film of TeO2(101) on RbSmSe2(10-14)
functional: r²SCAN+rVV10 with HSE06 band edges
remark: 4f levels left out
VBO (TeO2 − RbSmSe2): -1.89 eV
CBO (TeO2 − RbSmSe2): -0.281 eV

film of ferroelectric orthorhombic HfO2(210) on ZnO(11-20), coincidence cell 2
functional: r²SCAN+rVV10 with HSE06 band edges
VBO (HfO2 − ZnO): -0.737 eV
CBO (HfO2 − ZnO): 2.78 eV
experimental value: the interface of HfO2 with ZnO: conduction band offset = 2.29 eV (HfO2's edge is the higher)

film of MgF2(110) on MgPdF6(21-3-2)
functional: r²SCAN+rVV10 with HSE06 band edges
VBO (MgF2 − MgPdF6): 0.283 eV
CBO (MgF2 − MgPdF6): 5.68 eV

film of SrO2(001) on rhombohedral Al2O3(0001), coincidence cell 2
functional: r²SCAN+rVV10 with HSE06 band edges
VBO (SrO2 − Al2O3): 1.83 eV
CBO (SrO2 − Al2O3): -1.66 eV

film of Bi2GeO5(100) on Lu2WO6(100)
functional: r²SCAN+rVV10 with HSE06 band edges
VBO (Bi2GeO5 − Lu2WO6): 0.165 eV
CBO (Bi2GeO5 − Lu2WO6): -1.05 eV

film of Cu2ZnGeS4(001) on BeSe(100)
functional: r²SCAN+rVV10 with HSE06 band edges
VBO (Cu2ZnGeS4 − BeSe): -0.473 eV
CBO (Cu2ZnGeS4 − BeSe): -2.15 eV

film of K2HgO2(001) on GaSe(0001) (P63/mmc)
functional: r²SCAN+rVV10 with HSE06 band edges
VBO (K2HgO2 − GaSe): 0.880 eV
CBO (K2HgO2 − GaSe): 2.37 eV

film of Cu2SiS3(010) on t-ZrO2(100)
functional: r²SCAN+rVV10 with HSE06 band edges
VBO (Cu2SiS3 − ZrO2): 3.56 eV
CBO (Cu2SiS3 − ZrO2): 0.374 eV